bare cubic TaN(100), distorted, reaction Hf(NEtMe)4 → C12H31HfN4* + H* (by C-H scission, on the surface's metal atoms; Hf(NEtMe)4 = tetrakis(ethylmethylamido)hafnium), 1.54 nm² cell by r2SCAN+rVV10 (remark: a structure isn't fully relaxed; the ideal slab's distortion is peculiar to this cell) → Bader charge on the reacting Ta atom in the transition state 1.80 e, Bader charge on the reacting C atom in the transition state 0.12 e, Bader charge on the reacting H atom in the transition state -0.19 e
AlN(0001), with NH2 on three in four of the top Al atoms and NH3 on the rest, carrying the product of Ru(PhEt)(Et-chd) → Ru(PhEt)* + Et-chd, reaction Ru(PhEt)* + H2 → Ru(H2)* + PhEt (with the co-reactant's H-H bond parted), 1.00 nm² cell by r2SCAN+rVV10 (remark: not checked against measurements; a higher saddle may lie on the way; a lower path may exist; the polar slab has an unscreened field; the precursor's own reaction is doubtful) → ETS relative to the separated reactants 0.85 eV
clean Ru(0001) surface, reaction Ru(EtCp)2 → C14H17Ru* + H* (by C-H scission; Ru(EtCp)2 = bis(ethylcyclopentadienyl)ruthenium) at a full inhibitor layer of phenylphosphonic acid (bound by PhPO3H2 → PC6H6O3* + ½ H2; 1.9 per nm²), 1.57 nm² cell, gas at 10 Pa by transition-state theory on r2SCAN+rVV10 (remark: not checked against measurements; with estimated vibrations) → Arrhenius activation energy of the surface reaction starting from the adsorbed state at 250 °C 1.79 eV, log10 of the first-order pre-exponential factor for reaction of the adsorbed species in s⁻¹ at 250 °C 12.8, log10 of the first-order rate constant for reaction of the adsorbed species, in s⁻¹, at 250 °C -4.4, decadic logarithm of the reverse reaction rate constant, k in s⁻¹, at 250 °C 10.5, log10 of the reaction probability at 250 °C -11.8
Si0.5Ge0.5(100):OH,H with OH on Si and H on Ge in each dimer, alternating sides along the row, reaction Ru(tmm)(CO)3 → Ru(tmm)(CO)2* + CO (Ru(tmm)(CO)3 = tricarbonyl(trimethylenemethane)ruthenium) at a full inhibitor layer of (dimethylamino)trimethylsilane (bound by SiMe3(NMe2) + H* → SiC3H9* + C2H7N; 3.3 per nm²), 1.22 nm² cell, gas at 10 Pa by transition-state theory on r2SCAN+rVV10 (remark: not checked against measurements; from a constrained structure, not a true saddle; one random arrangement of the alloy; the final products' energy is unknown; with estimated vibrations) → lg(r_net / s⁻¹) per site, competing pathways excluded, T = 150 °C -70.7, lg(r_net / s⁻¹) per site, competing pathways excluded, T = 250 °C -57.5, lg(r_net / s⁻¹) per site, competing pathways excluded, T = 350 °C -48.5